DFT results

## rock-salt MgO with 2 Be for Mg in 16 formula units, one quasi-random cell, (111) film at +1% biaxial strain, space group P1, pseudocubic axes a ≤ b ≤ c
r2SCAN+rVV10 results
remark: this method missed its lab check; r2SCAN+rVV10 missed a lab check of how strain shifts anatase's soft mode
relative contribution of the soft mode to the lattice dielectric constant along b: 0.20

## Y/Al co-doped SrTiO3 perovskite (4 Y replacing Sr and 4 Al replacing Ti per 8 f.u.), one quasirandom arrangement, vanishing stress tensor, sp. gr. P1, pseudocubic directions labeled so that a ≤ b ≤ c
DFT (LDA) results
remark: the same calculation in r2SCAN+rVV10 missed its lab check; the cell is polar, so this may be a frozen ferroelectric's response; omits the quantum motion that keeps real SrTiO3 non-polar
relative contribution of the soft mode to the lattice dielectric constant along b: 0.07